Simulation summary

| Formula | Space group | System | Functional | Remark | Result |
|---|---|---|---|---|---|
| Mo1 S2 Te2 Ti1 | P-6m2, No. 187 | +0.75% (0001) biaxial strain | PBE+D3(BJ) | - | atomic volume 20.9 Å3/atom |
| α-Sn | - | biaxially strained by +1.5% in the (001) plane, cell otherwise fixed | GFN1-xTB (tight binding) | - | E_strained − E_unstrained 5.863 meV per atom; average in-plane normal stress (+ tensile, − compressive) 1.766 GPa |
| Ag1 Cu1 Ni2 Pd2 | Amm2, No. 38 | - | r2SCAN meta-GGA | - | density of electronic states g(E) within roughly 0.2 eV on either side of the Fermi level 0.825 states/eV per atom; degree of spin polarisation around E_F -66.24 %; largest atomic spin magnetic moment 0.755 μB |
| Ag3Cu3Pb2 | Pmm2 | on the lattice of Ag3Cu3Sn2 | DFT-LDA | - | ⟨d_NN⟩ 2.646 Å; mean distance between the lead site and the 12 closest atoms 2.838 Å |
| Au4 In7 Sb1 | Amm2, No. 38 | pressurized to 4 GPa | DFT-LDA | - | density of electronic states g(E) within roughly 0.4 eV on either side of the Fermi level 0.303 states/eV per atom |
| Al2 Ca1 O6 Sn1 | R32, No. 155 | pressurized to 5 GPa | r2SCAN meta-GGA | doubtful | hole effective mass (harmonic mean over directions) 1.889 m₀ |
| HfMoN2 | P-3m1 | - | r2SCAN meta-GGA | - | atomic volume 10.9 Å3/atom |
| antiperovskite Cr3GaN | Pm-3m | +2% biaxial strain in the (001) plane, other dimensions held | GGA-PBEsol | - | density of electronic states g(E) within roughly 0.2 eV on either side of the Fermi level 1.056 states/eV per atom; E_strained − E_unstrained 16.05 meV per atom; average in-plane normal stress (+ tensile, − compressive) 11.48 GPa |
| alpha-MoO3 | - | +1.8% [010]/[100] shear strain | rev-vdW-DF2 | - | hole effective mass (harmonic mean over directions) 1.661 m₀; E_strained − E_unstrained 0.511 meV per atom; τ 0.696 GPa |
| TaNb5N6 | Cm | +3% biaxial strain in the (001) plane, other dimensions held | GGA-PBE | - | density of electronic states g(E) within roughly 0.4 eV on either side of the Fermi level 0.218 states/eV per atom; E_strained − E_unstrained 41.21 meV per atom; average in-plane normal stress (+ tensile, − compressive) 19.62 GPa |
| Co9 Eu1 Ge2 | I41/amd, No. 141 | - | PBE+U | - | atomic volume 13.0 Å3/atom |
| Bi3 Tl5 | I4/mcm, No. 140 | +1.5% [100] uniaxial strain, lateral dimensions fixed | DFT-LDA | - | ⟨d_NN⟩ 3.249 Å; shortest Tl nearest-neighbour distance 3.189 Å; first-shell Tl bond distance (max.) 3.893 Å |